crystal	space group	functional	result
CaScPd2Al4	Amm2	r²SCAN	mean atoms-in-molecules (AIM) charge on Ca 1.33 e; mean atoms-in-molecules (AIM) charge on Sc 1.55 e; mean atoms-in-molecules (AIM) charge on Pd -3.11 e; mean atoms-in-molecules (AIM) charge on Al 0.83 e
ZrSnTe₄	Cmc2₁, orthorhombic	r2SCAN+rVV10	mean atoms-in-molecules (AIM) charge on Zr 1.68 e; mean atoms-in-molecules (AIM) charge on Sn 0.52 e; mean atoms-in-molecules (AIM) charge on Te -0.55 e
Ni₅SiBi	P4/mmm, tetragonal	r²SCAN	mean atoms-in-molecules (AIM) charge on Ni -0.16 e; mean atoms-in-molecules (AIM) charge on Si 0.58 e; mean atoms-in-molecules (AIM) charge on Bi 0.23 e
KSr₂NpO₅	Immm, orthorhombic	r2SCAN+U	mean atoms-in-molecules (AIM) charge on K 0.86 e; mean atoms-in-molecules (AIM) charge on Sr 1.59 e; mean atoms-in-molecules (AIM) charge on Np 2.62 e; mean atoms-in-molecules (AIM) charge on O -1.33 e
Na₂VO₂(PO₄)	P2₁/c, monoclinic	r²SCAN	mean atoms-in-molecules (AIM) charge on Na 0.91 e; mean atoms-in-molecules (AIM) charge on V 2.26 e; mean atoms-in-molecules (AIM) charge on P 3.86 e; mean atoms-in-molecules (AIM) charge on O -1.32 e
Rb₂Pt₃PuS₆	Fmmm, orthorhombic	r2SCAN+rVV10	mean atoms-in-molecules (AIM) charge on Rb 0.85 e; mean atoms-in-molecules (AIM) charge on Pt 0.17 e; mean atoms-in-molecules (AIM) charge on Pu 1.87 e; mean atoms-in-molecules (AIM) charge on S -0.68 e
MnRhSi	Pnma, orthorhombic	r²SCAN	mean atoms-in-molecules (AIM) charge on Mn 0.85 e; mean atoms-in-molecules (AIM) charge on Rh -1.27 e; mean atoms-in-molecules (AIM) charge on Si 0.41 e
ScHf₂Ir₄Zn	R3̄m, rhombohedral	r²SCAN	mean atoms-in-molecules (AIM) charge on Sc 1.65 e; mean atoms-in-molecules (AIM) charge on Hf 1.83 e; mean atoms-in-molecules (AIM) charge on Ir -1.44 e; mean atoms-in-molecules (AIM) charge on Zn 0.46 e
CsCl-type TiRh	-	r²SCAN	mean atoms-in-molecules (AIM) charge on Ti 1.45 e; mean atoms-in-molecules (AIM) charge on Rh -1.45 e
Sr2RhP	R3m	r2SCAN+rVV10	mean atoms-in-molecules (AIM) charge on Sr 0.95 e; mean atoms-in-molecules (AIM) charge on Rh -0.88 e; mean atoms-in-molecules (AIM) charge on P -1.02 e
Eu₄Os₆O₁₉	I23, cubic	r²SCAN	mean atoms-in-molecules (AIM) charge on Eu 1.98 e; mean atoms-in-molecules (AIM) charge on Os 2.16 e; mean atoms-in-molecules (AIM) charge on O -1.10 e
CsCuNpTe₃	Cmcm, orthorhombic	r2SCAN+rVV10	mean atoms-in-molecules (AIM) charge on Cs 0.77 e; mean atoms-in-molecules (AIM) charge on Cu 0.18 e; mean atoms-in-molecules (AIM) charge on Np 1.69 e; mean atoms-in-molecules (AIM) charge on Te -0.88 e